r2SCAN+rVV10 shifted to the HSE06 gap run on K5AuO2Br2 in Pbam finished: n(0) = 1.74, ε_inf = 3.03, refractive index at a wavelength of 589 nm = 1.78, double refraction at long wavelengths = 0.050, birefringence at 589 nm = 0.058, Abbe no. = 28
DFT (r2SCAN) run on Sc4IrGa3 in Pmm2 finished: bulk modulus B0 = 90 GPa
DFT (r2SCAN) run on Li4CaYb2As2P2 in Immm finished: electric field gradient (EFG) Vzz at lithium nuclei = 0.03 ×10²¹ V/m², electric field gradient (EFG) Vzz at calcium nuclei = -1.93 ×10²¹ V/m², quadrupole asymmetry parameter for calcium = 0.71, magnitude of the Ca quadrupole coupling constant = 1.90 MHz, position of the highest-frequency peak in the calcium NQR spectrum = 0.386 MHz, electric field gradient (EFG) Vzz at arsenic nuclei = 5.14 ×10²¹ V/m²
DFT (r2SCAN) run on Sc6CO2N2 in C2/m finished: 2p orbital population per N atom (occupied states) = 4.2, centre of gravity of the occupied N 2p states with respect to the Fermi energy = -4.29 eV
DFT (r2SCAN) run on NiIrPt in P4mm finished: net spin moment = 0.0 Bohr magnetons per atom
r2SCAN+rVV10 run on AgAlGeSe4 in I-4 finished: incompressibility K = 37.0 GPa
DFT (r2SCAN) run on HoPdTl in P-62m finished: real part of the relative permittivity at 633 nm = 3.6, ε″(633 nm) = 18
r2SCAN+rVV10 run on C2H5Cu2N5O5S in P21/c finished: B/G = 2.10, speed of longitudinal sound waves = 4.53 km/s, transverse elastic wave velocity vt = 2.44 km/s, Debye sound velocity vD = 2.73 km/s, Debye temp. = 385 K, κ_min = 1.2 W/(m·K)
DFT (r2SCAN) run on SrLaAu2Ge2 in Imm2 finished: unscreened free-carrier plasma energy ħω_p = 3.08 eV, smallest eigenvalue of the unscreened plasma frequency tensor = 2.89 eV, ħω of the lowest plasmon = 12.42 eV, localised surface plasmon Q factor (−ε1/ε2) for 633 nm light = 0.40, solar energy absorption of an opaque layer = 50 %, T_lum (film thickness 10 nm) = 42 %
DFT (r2SCAN) run on MnGa2S4 in I-42m finished: Ga–S nearest-neighbor distance = 2.29 Å, Mn–S nearest-neighbor distance = 2.41 Å
r2SCAN+rVV10 run on YScBiTe in R3m finished: Im ε_inter at ħω = 3 eV = 10, Im ε_inter at ħω = 5 eV = 9.2
hybrid DFT (HSE06) run on Rb2CdSnO4 in I-4 finished: theoretical Eg = 3.2 eV
DFT (r2SCAN) run on TaMoCo4 in F-43m finished: 5d orbital population per Ta atom (occupied states) = 4.1, centre of gravity of the occupied Ta 5d states with respect to the Fermi energy = -2.65 eV, 4d orbital population per Mo atom (occupied states) = 5.5, centre of gravity of the occupied Mo 4d states with respect to the Fermi energy = -2.33 eV, 3d orbital population per Co atom (occupied states) = 7.7, centre of gravity of the occupied Co 3d states with respect to the Fermi energy = -2.88 eV
DFT (r2SCAN) run on Th3Ir2Ge4 in C2/m finished: bare plasma frequency ωpl = 2.33 eV, RMS Fermi velocity = 3.74 ×10⁵ m/s, ρλ = 36.3 ×10⁻¹⁶ Ω m², smallest principal plasma frequency = 2.08 eV, ωp,max = 2.49 eV, ρ0λ along the best axis = 33.2 ×10⁻¹⁶ Ω m²
r2SCAN+rVV10 run on Ag2SnGeBr6 in R3 finished: CBM effective mass = 0.85 m₀
r2SCAN+rVV10 run on Ca3BiTe in Cmce finished: slope of Eg versus pressure = -19.4 meV/GPa, theoretical V(dE_g/dV) = 0.69 eV, theoretical volume deformation potential of the minimum direct band gap = 0.19 eV, incompressibility K = 35.5 GPa